At the LDA level, ScHI2 [No. 160] shows an average electron effective mass of 0.84 m_0.
According to PET-MAD-S 1.6 (machine-learned potential), GeSi6C [No. 38] (+0.75% uniaxial strain along [001]) has a cell volume per atom of 18 Å³ per atom.